Calculated properties

Compound  Space group  Theory  Result
NaBa2YTe4  P2/m  r2SCAN+rVV10  electron density of states mass 0.62 m_e; effective density of conduction states at 300 K 1.2e+19 per cm³; distance to the next conduction band 1.37 eV; hole mass 0.83 m_e; hole density of states mass 1.2 m_e; effective density of valence states at 300 K 3.2e+19 per cm³
CrPb3O6  Cmc2_1  r2SCAN+rVV10  electron density of states mass 2.8 m_e; effective density of conduction states at 300 K 1.2e+20 per cm³; distance to the next conduction band 0.02 eV; hole mass 6.2 m_e; hole density of states mass 8.4 m_e; effective density of valence states at 300 K 6.1e+20 per cm³
Sr3SiP4  Pnma  DFT (r2SCAN)  electron density of states mass 3.3 m_e; effective density of conduction states at 300 K 1.5e+20 per cm³; distance to the next conduction band 0.00 eV; hole mass 0.67 m_e; hole density of states mass 1.6 m_e; effective density of valence states at 300 K 5.2e+19 per cm³
CrInNa2Se4  P2/m  DFT (r2SCAN)  electron density of states mass 1.0 m_e; effective density of conduction states at 300 K 2.6e+19 per cm³; distance to the next conduction band of its spin 0.35 eV; hole mass 0.84 m_e; hole density of states mass 2.5 m_e; effective density of valence states at 300 K 9.6e+19 per cm³
Gd2GeWO8  I-4  DFT (r2SCAN)  electron density of states mass 3.9 m_e; effective density of conduction states at 300 K 1.9e+20 per cm³; distance to the next conduction band of its spin 0.68 eV; distance to the conduction bottom of the other spin 0.03 eV; hole mass 5.0 m_e; hole density of states mass 12 m_e
Mn2RaAs2  I4/mmm  r2SCAN+rVV10  electron density of states mass 0.83 m_e; effective density of conduction states at 300 K 1.9e+19 per cm³; distance to the next conduction band of its spin 0.12 eV; hole mass 0.94 m_e; hole density of states mass 1.6 m_e; effective density of valence states at 300 K 5.1e+19 per cm³
NiMnIn2O6  P21/c  r2SCAN+U  electron density of states mass 1.5 m_e; effective density of conduction states at 300 K 4.8e+19 per cm³; distance to the next conduction band of its spin 0.18 eV; distance to the conduction bottom of the other spin 0.48 eV; hole mass 1.6 m_e; hole density of states mass 1.5 m_e
VCu2BiO6  P-1  DFT (r2SCAN)  electron density of states mass 5.0 m_e; effective density of conduction states at 300 K 2.8e+20 per cm³; distance to the next conduction band of its spin 0.00 eV; distance to the conduction bottom of the other spin 0.00 eV; hole mass 4.0 m_e; hole density of states mass 3.2 m_e
GaInMgO4  R3m  DFT (r2SCAN)  electron density of states mass 0.27 m_e; effective density of conduction states at 300 K 3.6e+18 per cm³; distance to the next conduction band 2.75 eV; hole mass 4.1 m_e; hole density of states mass 19 m_e; effective density of valence states at 300 K 2e+21 per cm³
8-MnP4  -  DFT (r2SCAN)  electron density of states mass 1.5 m_e; effective density of conduction states at 300 K 4.8e+19 per cm³; distance to the next conduction band 0.03 eV; hole mass 2.2 m_e; hole density of states mass 3.0 m_e; effective density of valence states at 300 K 1.3e+20 per cm³
TaPbNaO5  C2/c  DFT (r2SCAN)  electron density of states mass 0.37 m_e; effective density of conduction states at 300 K 5.7e+18 per cm³; distance to the next conduction band 1.66 eV; hole mass 3.1 m_e; hole density of states mass 5.0 m_e; effective density of valence states at 300 K 2.8e+20 per cm³
Fe2NaF6  P4_2nm  r2SCAN+U  electron density of states mass 19 m_e; effective density of conduction states at 300 K 2e+21 per cm³; distance to the next conduction band of its spin 0.00 eV; distance to the conduction bottom of the other spin 2.61 eV; hole density of states mass 25 m_e; effective density of valence states at 300 K 3.1e+21 per cm³
ZrHo2S5  Pnma  DFT (r2SCAN)  electron density of states mass 0.92 m_e; effective density of conduction states at 300 K 2.2e+19 per cm³; distance to the next conduction band 0.27 eV; hole mass 0.71 m_e; hole density of states mass 0.68 m_e; effective density of valence states at 300 K 1.4e+19 per cm³
Sr3SiAs4  Pnma  r2SCAN+rVV10  electron density of states mass 3.0 m_e; effective density of conduction states at 300 K 1.3e+20 per cm³; distance to the next conduction band 0.00 eV; hole mass 0.54 m_e; hole density of states mass 1.2 m_e; effective density of valence states at 300 K 3.4e+19 per cm³
C14H16N4O3  P-1  r2SCAN+rVV10  electron density of states mass 5.1 m_e; effective density of conduction states at 300 K 2.9e+20 per cm³; distance to the next conduction band 0.38 eV; hole mass 20 m_e; hole density of states mass 12 m_e; effective density of valence states at 300 K 1.1e+21 per cm³
TlCdCrF6  Imma  r2SCAN+U  electron density of states mass 6.3 m_e; effective density of conduction states at 300 K 4e+20 per cm³; distance to the next conduction band of its spin 0.35 eV; hole mass 7.1 m_e; hole density of states mass 7.9 m_e; effective density of valence states at 300 K 5.6e+20 per cm³
TiNa2Sb2S6  C2/m  DFT (r2SCAN)  electron density of states mass 6.8 m_e; effective density of conduction states at 300 K 4.4e+20 per cm³; distance to the next conduction band 0.00 eV; hole mass 0.25 m_e; hole density of states mass 0.84 m_e; effective density of valence states at 300 K 1.9e+19 per cm³
ZnAg2I4  I-42m  r2SCAN+rVV10  electron density of states mass 0.26 m_e; effective density of conduction states at 300 K 3.3e+18 per cm³; distance to the next conduction band 1.30 eV; hole mass 1.0 m_e; hole density of states mass 1.7 m_e; effective density of valence states at 300 K 5.4e+19 per cm³
CsTl2TaO4  Imm2  DFT (r2SCAN)  electron density of states mass 0.71 m_e; effective density of conduction states at 300 K 1.5e+19 per cm³; distance to the next conduction band 1.06 eV; hole mass 1.9 m_e; hole density of states mass 2.7 m_e; effective density of valence states at 300 K 1.1e+20 per cm³
MnNa2GeO4  Pc  r2SCAN+U  electron density of states mass 0.41 m_e; effective density of conduction states at 300 K 6.6e+18 per cm³; distance to the next conduction band of its spin 2.63 eV; hole mass 27 m_e; hole density of states mass 18 m_e; effective density of valence states at 300 K 1.9e+21 per cm³
AlInCs2Se4  C2  r2SCAN+rVV10  electron density of states mass 0.35 m_e; effective density of conduction states at 300 K 5.3e+18 per cm³; distance to the next conduction band 1.09 eV; hole mass 2.2 m_e; hole density of states mass 3.2 m_e; effective density of valence states at 300 K 1.4e+20 per cm³
K5ClF4  R-3m  DFT (r2SCAN)  electron density of states mass 0.56 m_e; effective density of conduction states at 300 K 1e+19 per cm³; distance to the next conduction band 0.52 eV; hole mass 3.8 m_e; hole density of states mass 5.7 m_e; effective density of valence states at 300 K 3.4e+20 per cm³
ScCmGe2O7  C2  DFT (r2SCAN)  electron density of states mass 0.27 m_e; effective density of conduction states at 300 K 3.5e+18 per cm³; distance to the next conduction band of its spin 1.20 eV; distance to the conduction bottom of the other spin 0.14 eV; hole mass 5.8 m_e; hole density of states mass 6.3 m_e
SnCr2Ag2S6  C2/m  DFT (r2SCAN)  electron density of states mass 4.8 m_e; effective density of conduction states at 300 K 2.6e+20 per cm³; distance to the next conduction band of its spin 0.02 eV; hole mass 1.5 m_e; hole density of states mass 1.8 m_e; effective density of valence states at 300 K 6.2e+19 per cm³
HgTl2SiTe4  I-42m  r2SCAN+rVV10  electron density of states mass 0.48 m_e; effective density of conduction states at 300 K 8.3e+18 per cm³; distance to the next conduction band 1.31 eV; hole mass 0.56 m_e; hole density of states mass 0.76 m_e; effective density of valence states at 300 K 1.7e+19 per cm³
SrCaPb2Cl8  P2/m  r2SCAN+rVV10  electron density of states mass 1.1 m_e; effective density of conduction states at 300 K 3e+19 per cm³; distance to the next conduction band 0.68 eV; hole mass 1.7 m_e; hole density of states mass 2.2 m_e; effective density of valence states at 300 K 8.3e+19 per cm³
ScGaB2O6  R-3  DFT (r2SCAN)  electron density of states mass 7.4 m_e; effective density of conduction states at 300 K 5e+20 per cm³; distance to the next conduction band 0.03 eV; hole mass 2.4 m_e; hole density of states mass 7.0 m_e; effective density of valence states at 300 K 4.6e+20 per cm³
NdTlSe2  R-3m  r2SCAN+rVV10  electron density of states mass 2.4 m_e; effective density of conduction states at 300 K 9.4e+19 per cm³; distance to the next conduction band 0.55 eV; hole mass 0.29 m_e; hole density of states mass 0.29 m_e; effective density of valence states at 300 K 3.9e+18 per cm³
Na2SrMnCl6  R3  r2SCAN+U+rVV10  electron density of states mass 4.6 m_e; effective density of conduction states at 300 K 2.5e+20 per cm³; distance to the next conduction band of its spin 0.01 eV; distance to the conduction bottom of the other spin 0.06 eV; hole mass 9.4 m_e; hole density of states mass 11 m_e
Na3LiPu3S8  R-3m  DFT (r2SCAN)  electron density of states mass 18 m_e; effective density of conduction states at 300 K 1.8e+21 per cm³; distance to the next conduction band of its spin 0.00 eV; hole mass 2.8 m_e; hole density of states mass 2.7 m_e; effective density of valence states at 300 K 1.1e+20 per cm³
SrCuS2O8  P-1  DFT (r2SCAN)  electron density of states mass 16 m_e; effective density of conduction states at 300 K 1.5e+21 per cm³; distance to the next conduction band of its spin 4.21 eV; hole mass 14 m_e; hole density of states mass 11 m_e; effective density of valence states at 300 K 8.8e+20 per cm³
Au2Sr4BaO8  I4/mmm  DFT (r2SCAN)  electron density of states mass 0.60 m_e; effective density of conduction states at 300 K 1.2e+19 per cm³; distance to the next conduction band 1.28 eV; hole mass 1.7 m_e; hole density of states mass 1.8 m_e; effective density of valence states at 300 K 5.8e+19 per cm³